First-principles data

optB86b-vdW on r²SCAN geometries run on zirconium disilicide (ZrSi₂) in Cmcm, Fe dissolved, chemical-potential range limited by precipitation of the pure elements or by vacancies forming spontaneously, without other compounds as competing phases (remark: the same calculation in r2SCAN missed its lab check; may not be converged with the cell's size; this route is in doubt) finished: Zr-rich equilibrium activation enthalpy of diffusion via V_Zr, with its most stable site as the zero of energy = 10.52 eV, equilibrium activation energy for diffusion by the Zr vacancy mechanism, relative to its most stable site (Si-rich limit) = 6.50 eV
PBEsol on r²SCAN geometries run on zirconium boride (ZrB₂) in P6/mmm, Ir dissolved, chemical-potential range limited by precipitation of the pure elements or by vacancies forming spontaneously, without other compounds as competing phases (remark: the same calculation in r2SCAN missed its lab check; may not be converged with the cell's size; this route is in doubt) finished: Zr-rich equilibrium activation enthalpy of diffusion via V_Zr, with its most stable site as the zero of energy = 12.36 eV, equilibrium activation energy for diffusion by the Zr vacancy mechanism, relative to its most stable site (B-rich limit) = 6.72 eV